compound, space group, case, functional, remark, result
W2VB2, "P4/mbm, No. 127", "C on the B site (C_B), on 1 of 12 sublattice sites", HISS, -, DOS within ~0.4 eV of E_F 0.296 states/eV per atom
Sn2SrCs2S4, "C2/m, No. 12", "Al on the Sn site (AlSn), on 1 of 6 sublattice sites", DFT-PBEsol, doubtful, energy of substitution -0.5 eV
Y2ZnGa3, P3m1, "neutral Ga vacancy (site 1 of 3), 24-atom cell, from the pure elements", DFT-HSE06, doubtful: it includes the strain energy of another functional's geometry, formation energy E_f 1.5 eV
B2 InLa, -, "neutral La vacancy (VLa), 32-atom host supercell", DFT-r2SCAN, -, DOS within ~0.4 eV of E_F 0.674 states/eV per atom
Al3Ag, "P4/nmm, No. 129", -, DFT-r2SCAN, -, lattice parameter along the a axis 2.860 angstrom; c 15.91 angstrom; density ρ 4.817 g/cm³; mean nearest-neighbour (NN) spacing 2.828 angstrom; shortest interatomic distance d_min 2.819 angstrom
A15 IrMo3, -, "Ce on the Mo site (CeMo), on 1 of 24 sublattice sites", DFT-PBEsol, -, DOS within ~0.4 eV of E_F 1.072 states/eV per atom
AlNbHf2(010), "Cmcm, No. 63", thickness t = 9.9 Å, DFT-r2SCAN, -, surface energy γ 2.2 J m-2
Hf5Si3, "P6_3/mcm, No. 193", "Sc on the Hf site (ScHf) (15-fold site), x_Sc = 5%", DFT-PBEsol, -, DOS within ~0.4 eV of E_F 0.471 states/eV per atom
Nb2C, "P-3m1, No. 164", -, DFT (LDA), -, DOS within ~0.4 eV of E_F 0.526 states/eV per atom
AgY5Mg4, "P4/mmm, No. 123", "Hf on the Y site (HfY) (site 3 of 3), on 1 of 20 sublattice sites", DFT-r2SCAN, -, lattice parameter along the a axis 3.752 angstrom; c 18.83 angstrom; average nearest-neighbor distance at the 14-coordinate dopant site 3.336 angstrom; relative change in volume per atom -1.209 %
Pt2Co(001), "I4_1/amd, No. 141", thickness t = 22.9 Å, DFT-r2SCAN, doubtful, DOS within ~0.2 eV of E_F 0.814 states/eV per atom
Li3PdGa2Al3, P-62m, -, optB88-vdW, -, DOS within ~0.4 eV of E_F 0.296 states/eV per atom